Computed values

## Ba4MnCuSi6 (space group Fmm2, orthorhombic)
DFT (LDA) results
remark: not the ground state
magnetic moment: 0.3 μ_B/atom

## MnRh2Ga (space group I4/mmm), on the lattice of VRh2Ga
DFT-r2SCAN results
magnetic moment: 1.0 μ_B/atom